Simulation summary

At the DFT-r2SCAN level, LiSb3O4Br2 (Amm2) shows a transverse elastic wave velocity in the polycrystal of 2.248 km/s and a ΘD (elastic) of 286.3 K.

At the PET-OMAD-S (machine-learned potential) level, MgZn2HgSe4 (Ama2) shows a transverse elastic wave velocity in the polycrystal of 1.878 km/s and a ΘD (elastic) of 215.4 K.

According to DFT-PBEsol, V2WFe2 (R-3m) has a transverse elastic wave velocity in the polycrystal of 3.253 km/s and a ΘD (elastic) of 466.4 K.

According to DFT (LDA), Li2HgSnS2Se2 (Fmm2) has a transverse elastic wave velocity in the polycrystal of 1.686 km/s and a ΘD (elastic) of 197.8 K.

At the DFT-r2SCAN level, CaP4 (P21/c) shows a transverse elastic wave velocity in the polycrystal of 3.330 km/s and a ΘD (elastic) of 388.1 K.

According to DFT-r2SCAN, UAsTe (P4/nmm) has a transverse elastic wave velocity in the polycrystal of 2.064 km/s and a ΘD (elastic) of 230.2 K.

According to DFT-PBEsol, Hg3Ag (Pmm2) has a transverse elastic wave velocity in the polycrystal of 0.595 km/s and a ΘD (elastic) of 73.66 K.

At the DFT-PBEsol level, Fe6Co3PdNi2 (P4/mmm) shows a transverse elastic wave velocity in the polycrystal of 2.776 km/s and a ΘD (elastic) of 413.5 K.

According to DFT-PBEsol, LaAuO2 (P2/c) has a transverse elastic wave velocity in the polycrystal of 1.934 km/s and a ΘD (elastic) of 248.8 K.

According to DFT-PBEsol, V2CrRh9 (P4/mmm) (on the lattice of V2CrCo9) has a transverse elastic wave velocity in the polycrystal of 5.002 km/s and a ΘD (elastic) of 764.6 K.

At the MACE-MPA-0 (machine-learned potential) level, LiZrNiIn (P-43m) shows a transverse elastic wave velocity in the polycrystal of 2.602 km/s and a ΘD (elastic) of 336.7 K.

According to PET-OMat-S (machine-learned potential), Ta2V2CrRh (P-1) has a transverse elastic wave velocity in the polycrystal of 2.634 km/s and a ΘD (elastic) of 357.2 K.

At the DFT-PBEsol level, HgFeRh4Al2 (P4/mmm) shows a transverse elastic wave velocity in the polycrystal of 2.732 km/s and a ΘD (elastic) of 378.1 K.

According to DFT-r2SCAN, Pb2LaNbO6 (C2/m) has a transverse elastic wave velocity in the polycrystal of 2.238 km/s and a ΘD (elastic) of 298.8 K.

At the DFT-PBEsol level, AsNO (I212121) shows a transverse elastic wave velocity in the polycrystal of 2.603 km/s and a ΘD (elastic) of 348.4 K.

According to DFT-PBEsol, Sr2GaSe4 (P21/c) has a transverse elastic wave velocity in the polycrystal of 1.888 km/s and a ΘD (elastic) of 209.7 K.